First-principles data

Calculations on the reaction cyclo[C(C(CH3)2)CHCHC(CH3)CHCH]* + O* → cyclo[C(C(CH2)(CH3))CHCHC(CH3)CHCH]* + OH* on Ru(10-11) with harmonic transition-state theory on optB88-vdW//rev-vdW-DF2 (remark: the same calculation in rev-vdW-DF2 missed its lab check on barriers) yield a log₁₀(k1/s⁻¹), forward step, per site with θ = 1 for each adsorbed reactant, T = 200 °C of 0.4, a log₁₀(k1/s⁻¹), forward step, per site with θ = 1 for each adsorbed reactant, T = 300 °C of 2.5, a log₁₀(k1/s⁻¹), forward step, per site with θ = 1 for each adsorbed reactant, T = 400 °C of 4.0 and a base-10 logarithm of the per-site reverse rate constant in s⁻¹ at 300 °C and unit coverages of 2.7.
Calculations on the CHCCHCCH* fragmentation step giving CHCCH* + CHC* on an Mo(321) slab with harmonic transition-state theory on r²SCAN+rVV10//rev-vdW-DF2 (remark: the same calculation in rev-vdW-DF2 missed its lab check on barriers) yield a log10(kf/s⁻¹) at 200 °C of 4.8, a log10(kf/s⁻¹) at 300 °C of 6.4, a log10(kf/s⁻¹) at 400 °C of 7.4 and a base-10 logarithm of the per-site reverse rate constant in s⁻¹ at 300 °C and unit coverages of -0.9.